DFT results

BaHfInGe2 (Cmmm) | PET-OMAD-S (machine-learned potential) | shear modulus (Hill average) 20.52 GPa | Young's modulus (Hill average) 54.98 GPa | Poisson's ratio (Hill average) 0.340 | longitudinal speed of sound in a polycrystal 3.277 km/s | transverse speed of sound in a polycrystal 1.613 km/s | elastic Debye temperature 186.3 K
CdHg2Te3 (Imm2) | DFT (PBEsol) (remark: doubtful) | shear modulus (Hill average) 12.96 GPa | Young's modulus (Hill average) 35.23 GPa | Poisson's ratio (Hill average) 0.359 | longitudinal speed of sound in a polycrystal 2.865 km/s | transverse speed of sound in a polycrystal 1.342 km/s | elastic Debye temperature 138.2 K
Hg3S2Se (Imm2), keeping the Cd3S2Se lattice | DFT (PBEsol) (remark: doubtful) | shear modulus (Hill average) 13.49 GPa | Young's modulus (Hill average) 37.84 GPa | Poisson's ratio (Hill average) 0.403 | longitudinal speed of sound in a polycrystal 3.219 km/s | transverse speed of sound in a polycrystal 1.299 km/s | elastic Debye temperature 148.2 K
IrNi3Si8 (Cmmm) | SevenNet-0 (machine-learned potential) | shear modulus (Hill average) 11.81 GPa | Young's modulus (Hill average) 34.52 GPa | Poisson's ratio (Hill average) 0.461 | longitudinal speed of sound in a polycrystal 5.249 km/s | transverse speed of sound in a polycrystal 1.415 km/s | elastic Debye temperature 199.9 K
Sn6S5Se (P-3m1) | MACE-MPA-0 (machine-learned potential) | shear modulus (Hill average) 20.47 GPa | Young's modulus (Hill average) 54.69 GPa | elastic constant C11 81.41 GPa | elastic constant C12 37.10 GPa | elastic constant C13 47.81 GPa | elastic constant C33 71.64 GPa
ScZnInC2 (P-4m2) | DFT (PBE) | shear modulus (Hill average) 31.28 GPa | Young's modulus (Hill average) 84.25 GPa | elastic constant C11 158.4 GPa | elastic constant C12 81.24 GPa | elastic constant C13 37.60 GPa
zinc-blende AlSb | DFT (PBEsol) | shear modulus (Hill average) 29.06 GPa | Young's modulus (Hill average) 73.98 GPa | elastic constant C11 81.13 GPa | elastic constant C12 40.81 GPa | elastic constant C44 37.13 GPa; vs expt.: shear modulus 31.1 GPa (zincblende, isotropic polycrystal average), Young's modulus 79.4 GPa (zincblende, isotropic polycrystal average), C11 89.4 GPa (300 K), C12 44.2 GPa (single crystal, 298 K, adiabatic), C44 40.76 GPa (single crystal, 298 K)
NiCrO3 (R3) | PET-OMat-S (machine-learned potential) (remark: doubtful) | shear modulus (Hill average) 71.62 GPa | Young's modulus (Hill average) 189.7 GPa | elastic constant C11 274.2 GPa | elastic constant C12 141.9 GPa | elastic constant C13 125.9 GPa | elastic constant C33 287.5 GPa
Mg2HgPAs (P3m1) | PET-OMAD-S (machine-learned potential) | shear modulus (Hill average) 22.12 GPa | Young's modulus (Hill average) 59.09 GPa | elastic constant C11 95.85 GPa | elastic constant C12 57.91 GPa | elastic constant C13 35.84 GPa | elastic constant C33 92.83 GPa
NbTaC2 (P-6m2) | PET-OMat-S (machine-learned potential) | shear modulus (Hill average) 57.10 GPa | Young's modulus (Hill average) 158.1 GPa | Poisson's ratio (Hill average) 0.385
IrPdSi2 (Pmn21) | MACE-MPA-0 (machine-learned potential) | shear modulus (Hill average) 76.80 GPa | Young's modulus (Hill average) 201.3 GPa | Poisson's ratio (Hill average) 0.310 | longitudinal speed of sound in a polycrystal 5.273 km/s | transverse speed of sound in a polycrystal 2.765 km/s | elastic Debye temperature 376.2 K
ordered GeS0.5Se0.5 (R-3m) | DFT (PBE) | shear modulus (Hill average) 46.80 GPa | Young's modulus (Hill average) 112.1 GPa | elastic constant C11 120.2 GPa | elastic constant C12 25.89 GPa | elastic constant C13 39.57 GPa | elastic constant C33 105.2 GPa
PbSnSSe (Pmm2) | DFT (PBEsol) | shear modulus (Hill average) 24.68 GPa | Young's modulus (Hill average) 63.15 GPa | Poisson's ratio (Hill average) 0.279 | longitudinal speed of sound in a polycrystal 3.434 km/s | transverse speed of sound in a polycrystal 1.900 km/s | elastic Debye temperature 211.3 K
HfTaNb2N4 (P2/m) | PET-OMAD-S (machine-learned potential) | shear modulus (Hill average) 156.2 GPa | Young's modulus (Hill average) 400.2 GPa | Poisson's ratio (Hill average) 0.281 | longitudinal speed of sound in a polycrystal 6.627 km/s | transverse speed of sound in a polycrystal 3.657 km/s | elastic Debye temperature 550.9 K
Li2ZrWO6 (P4/m) | r2SCAN+rVV10 | shear modulus (Hill average) 88.84 GPa | Young's modulus (Hill average) 222.8 GPa | elastic constant C11 229.2 GPa | elastic constant C12 118.3 GPa | elastic constant C13 53.81 GPa
Pd5NiGe3 (Amm2) | MACE-MPA-0 (machine-learned potential) | shear modulus (Hill average) 39.38 GPa | Young's modulus (Hill average) 108.6 GPa | Poisson's ratio (Hill average) 0.378 | longitudinal speed of sound in a polycrystal 4.492 km/s | transverse speed of sound in a polycrystal 1.987 km/s | elastic Debye temperature 271.0 K
VSnS4 (Imma) | MACE-MPA-0 (machine-learned potential) | shear modulus (Hill average) 23.82 GPa | Young's modulus (Hill average) 59.80 GPa
MnFeNi6 (Fm-3m) | MACE-MPA-0 (machine-learned potential) | shear modulus (Hill average) 104.2 GPa | Young's modulus (Hill average) 268.3 GPa | elastic constant C11 306.9 GPa | elastic constant C12 162.5 GPa | elastic constant C44 133.2 GPa | Poisson's ratio (Hill average) 0.288
cubic PbTiO3 (Pm-3m), started as Pmmm | DFT (PBE) | shear modulus (Hill average) 90.99 GPa | Young's modulus (Hill average) 232.1 GPa | energy relative to the P4mm structure 41.11 meV/atom | Poisson's ratio (Hill average) 0.276 | longitudinal speed of sound in a polycrystal 6.041 km/s; vs expt.: PbTiO3 (P4mm): Young's modulus 81 GPa (298 K); PbTiO3 (tetragonal perovskite, P4mm): Poisson's ratio 0.2
In2GaP2As (P3m1), keeping the In2GaP2Sb lattice | DFT-LDA | shear modulus (Hill average) 34.79 GPa | Young's modulus (Hill average) 84.64 GPa | elastic constant C11 100.7 GPa | elastic constant C12 26.71 GPa | elastic constant C13 20.64 GPa | elastic constant C33 110.7 GPa
PdRuSi (P-62m) | PET-OMat-S (machine-learned potential) | shear modulus (Hill average) 52.77 GPa | Young's modulus (Hill average) 145.5 GPa | elastic constant C11 258.0 GPa | elastic constant C12 196.5 GPa | elastic constant C13 173.8 GPa | elastic constant C33 219.3 GPa
La2Mn2O7 (Fd-3m), keeping the Y2Mn2O7 lattice | SevenNet-l3i5 (machine-learned potential) | shear modulus (Hill average) 73.89 GPa | Young's modulus (Hill average) 203.3 GPa | elastic constant C11 350.2 GPa | elastic constant C12 232.7 GPa | elastic constant C44 86.15 GPa | Poisson's ratio (Hill average) 0.375
In3P2As (P3m1) | PBE+D3(BJ) | shear modulus (Hill average) 28.92 GPa | Young's modulus (Hill average) 74.89 GPa | elastic constant C11 105.8 GPa | elastic constant C12 41.81 GPa | elastic constant C13 34.81 GPa | elastic constant C33 113.1 GPa
Ba2ZrTaO6 (P4/mmm) | MACE-MPA-0 (machine-learned potential) | shear modulus (Hill average) 77.25 GPa | Young's modulus (Hill average) 198.2 GPa | elastic constant C11 283.5 GPa | elastic constant C12 88.47 GPa | elastic constant C13 87.05 GPa | elastic constant C33 278.9 GPa